Computed values

Compound  Space group  Case  Theory  Interatomic distance of the most elongated Hf-O neighbor pair at 0% strain in tension [Å]  Interatomic distance of the most elongated Hf-O neighbor pair at 1.2% strain in tension [Å]  Interatomic distance of the most elongated Hf-O neighbor pair at 3% strain in tension [Å]  Interatomic distance of the most elongated Hf-O neighbor pair at 6% strain in tension [Å]  Interatomic distance of the most elongated Hf-O neighbor pair at 7.5% strain in tension [Å]  Interatomic distance of the most elongated Hf-O neighbor pair at 8.5% strain in tension [Å]
HfO$_2$  P2$_1$/c, no. 14  baddeleyite lattice, a < b < c, β = 100°, 1D strain perpendicular to the (010) planes, laterally clamped  DFT (r2SCAN)  2.231  2.254  2.293  2.394  2.480  2.560